Calculated properties

We ran PBE+D3 on ordered Na0.75Li1.25Se (P-43m) (remark: doubtful: it includes the strain energy of another functional's geometry) and found that its enthalpy of mixing ΔH_mix from the Fm-3m end members Li2Se and Na2Se is 59.38 meV atom⁻¹.